First-principles data

Task: estimate the ωB97M-V//r2SCAN+rVV10 result for an inhibitor layer of pinacolborane (bound by HBpin + H* → BC6H12O2* + H2) on amorphous HfO2 with 6.7 OH per nm² (1.19 nm² cell) (remark: r2SCAN+rVV10 missed its lab check on layers' densities and losses; one patch of a glass that a learned potential made; sensitive to the site; the full layer is bonded otherwise than a lone molecule).
Answer: saturation density of molecules, until sites are exhausted or further molecules bind over 1.1 eV more weakly than the first 3.3 molecules per nm²

Q: What does transition-state theory on ωB97M-V//r2SCAN+rVV10 give for the reaction O-H* + SiH3(NSi2H6) → O-SiH3* + disilazane on methylated amorphous SiO2 (a model of SiOCH), with 2.8 Si-CH3 and 1.4 OH per nm² (1.45 nm² cell, gas at 10 Pa) (remark: r2SCAN+rVV10 missed its lab check on sticking probabilities; one patch of a glass that a learned potential made; the slab may have a lower form)?
A: The kB T² d ln k/dT for the reaction from the adsorbed state at 250 °C is 1.01 eV, the log10 k_fwd (k_fwd in s⁻¹, adsorbed reactant) at 250 °C is 1.5, the log10 of the back-reaction rate constant in s⁻¹ at 250 °C is -2.4 and the lg of the reactive collision probability at the surface at 250 °C is -10.2.

Task: estimate the r2SCAN with HSE06 band edges result for Be at the Zn position in indium gallium zinc oxide (R3m) (in the growth that favours it most, with chemical potentials relative to the elements of -4.85 eV for Be and -2.18 eV for Zn) (remark: an unsure finite-size correction; not checked against measurements).
Answer: ΔEf(q = +3) with the Fermi energy at the VBM -0.08 eV

Q: What does HSE06 ΔSCF on r2SCAN+rVV10 geometries give for a C atom (in C5HF6O2; bonded to 3 F and C; C-F 1.31 to 1.42 Å, C-C 1.57 Å) of reacted hexafluoroacetylacetone (enol) (split into C5HF6O2 (on Ga and O) and H (on O)) on beta-Ga₂O₃ (010) (clean surface) (coverage 0.73 per nm²) (remark: its lab check passed, but had no case like this; the surface is metastable, as it has a lower form; other products may be lower; less sure, as electrons probably drifted into a level that the hole pulls down)?
A: The binding energy Eb of the carbon 1s level with respect to the vacuum level of the surface without adsorbates (calibrated to one measured line) is 298.49 eV.

Q: What does r2SCAN+rVV10 give for one Cu atom on free-standing monolayer 1H-WS2 with two neighbouring empty S columns (where it lands, in a periodic sheet of 77 atoms)?
A: The HOMO energy relative to the vacuum level on the atom's side is -5.26 eV and the LUMO energy relative to the vacuum level on the atom's side is -4.85 eV.

Q: What does rev-vdW-DF2 give for CH₂CH* → CH₂C* + H* on Mo(111) (remark: not checked against measurements)?
A: The energy of reaction with all species adsorbed separately is -0.47 eV.

Q: What does LAK on r2SCAN geometries give for hexagonal SiC (4H, P6₃mc) with 3.0×10²¹ Sn atoms/cm³ occupying 6.25% of the Si positions (periodic array of neutral dopants, site beside 4 C (hexagonal), at the undoped r2SCAN lattice, site symmetry 3m, no spin-orbit coupling) (remark: not checked against measurements; another form is close in energy, and other methods may prefer it)?
A: The doping-induced shift of the lowest VBM-derived level is -0.422 eV, the SW of the lowest VBM sublevel is 23 %, the doping-induced shift of the second-lowest VBM-derived level is 0.176 eV and the spectral weight of the second-lowest VBM-derived level is 71 %.

Task: estimate the r2SCAN-D4/SMD//B3LYP-D4 result for the aqueous cleavage of the Ge-H bond of Ge(OH)3-H by F⁻ (3 further explicit waters, etchant at 1 mol/L, associative path) (remark: this method missed its lab check).
Answer: Gibbs free energy of the reactant complex relative to the separated reactants at 25 °C 9.7 kJ mol⁻¹, ΔG‡(TS1) vs. separated reactants (Ge–F formation, 25 °C) 24.7 kJ mol⁻¹, ΔG of the first intermediate (adduct) vs. separated reactants at 25 °C 20.9 kJ mol⁻¹, ΔG(isolated reactants → transition state 2) for cleavage of the Ge–H bond at 25 °C 124.0 kJ mol⁻¹, Gibbs free energy of the second intermediate (bond cleaved, new group on the central atom) relative to the separated reactants at 25 °C 113.1 kJ mol⁻¹ and Gibbs free energy of TS3 (2 H transfers) relative to the separated reactants at 25 °C 121.1 kJ mol⁻¹

Q: What does r2SCAN+rVV10 give for adsorption system of SiBr₄ on hydroxylated ZrO₂(1̄11) (monoclinic phase), 4.5 bridging OH nm^-2 (coverage 0.75 per nm², intact) (remark: partly dissociated, with a bond stretched by over 18%; a bond of the surface opens)?
A: The net charge of the adsorbed species by Bader partitioning is 0.15 e and the adsorption-induced vacuum level shift is 1.14 eV.

Task: estimate the HISS result for a defect pair of Sb on a lattice site and a Cl interstitial defect in c-silicon (net spin 1 μB at charge +1 and 0 μB at charge 0, in a metastable form at charge +1) (remark: it has rearranged away from the named sites; one charge is never the lowest (negative U); the pair isn't bound at some charges; this method missed its lab check).
Answer: (+1/0) donor level above the valence band 0.66 eV and (+1/0) donor level below the conduction band 0.76 eV

Q: What does r2SCAN+rVV10 give for the reaction Ta(NMe2)5 → Ta(NMe2)4* + NMe2* (Ta(NMe2)5 = pentakis(dimethylamido)tantalum) at a full inhibitor layer of aniline (bound by aniline → C6H6N* + ½ H2; 1.9 per nm²), less one molecule per cell, on bare Ru(0001) surface (1.57 nm² cell) (remark: an unconfirmed saddle)?
A: The transition-state Ta–N distance (reacting atoms) is 3.53 Å, the transition-state Ta–Ru distance (reacting atoms) is 2.77 Å and the transition-state N–Ru distance (reacting atoms) is 2.06 Å.

Task: estimate the r2SCAN result for the H-S pair (interstitial H and S on Cu's site) in Cu (Fm-3m) (108-site supercell, 4.00 Å apart, sharing 1 host neighbour, H beside 6 Cu).
Answer: change in relaxation volume upon pair formation 0.0 Å³, largest displacement among the host lattice atoms 0.05 Å, q_Bader(H) -0.28 e, d_min(H-Cu) 1.82 Å, q_Bader(S) -0.75 e and d_min(S-Cu) 2.52 Å

Q: What does HSE06 on r2SCAN geometries give for a Ga atom (bonded to 4 O; 3.57 Å from the defect) at an O vacancy holding one H (charge +1; as H on metal; the missing O was bonded to 1 In, 1 Ga and 2 Zn; nearest metals Ga at 1.9 Å, Zn at 2.0 Å, Zn at 2.4 Å, In at 2.8 Å and Zn at 3.6 Å) in amorphous indium gallium zinc oxide with an atomic ratio of In:Ga:Zn = 1:3:6 (remark: such values missed their lab check; a learned potential made the glass)?
A: The ⁷¹Ga quadrupole coupling C_Q (eQV_zz/h) is 23.8 MHz.

Q: What does harmonic transition-state theory on rev-vdW-DF2 give for the loss of one Cl atom from adsorbed Al(CH₃)₂Cl₂ to the Al/Co-terminated CoAl(110) surface, leaving Al(CH₃)₂Cl* and Cl* (remark: this method missed its lab check on barriers)?
A: The log10 of the backward rate constant in site⁻¹ s⁻¹ at 300 °C and unit coverages is 11.7.

Task: estimate the dielectric-dependent range-separated hybrid r2SCAN result for vanadium on Pt's site in free-standing monolayer 1T-PtSe2.
Answer: stable charge state at midgap Fermi level 0.00 e, highest stable charge state 1 e and lower limit of the stable charge-state range -1 e

Task: estimate the HSE06-D3(BJ)//r2SCAN+rVV10 with a ωB97M-V cluster correction result for the reaction N-H* + SiMe3(NHSiMe3) → N-SiMe2(NHSiMe3)* + CH4 (first ligand exchange) on β-Si₃N₄(0001) with respective NH₂ and NH surface densities of 6.0 and 6.0 nm⁻² (1.50 nm² cell) (remark: r2SCAN+rVV10 missed its lab check on barriers).
Answer: activation energy from the adsorbed state 2.39 eV, energy of the activated complex with the isolated reactants taken as zero 1.71 eV, reverse activation barrier Ea,r with respect to the adsorbed products 3.33 eV and overall kinetic barrier (largest E_later − E_earlier over all pairs of states, counting desorption) 2.39 eV